First-principles data

Nb2Zr2HfN5 (R3m), (0001) in-plane biaxial strain of -0.8% | optB86b-vdW | electronic DOS in a window of about ±0.2 eV centered on the Fermi energy: 0.348 states/eV per atom
Pb3Si (R3m) | revTPSS | electronic DOS in a window of about ±0.2 eV centered on the Fermi energy: 0.291 states/eV per atom
Ga4N (Pm-3m) | DFT-r2SCAN | electronic DOS in a window of about ±0.2 eV centered on the Fermi energy: 0.490 states/eV per atom
ordered W0.5Mo0.5Ru3 (P-6m2) | DFT-PBE | electronic DOS in a window of about ±0.2 eV centered on the Fermi energy: 0.991 states/eV per atom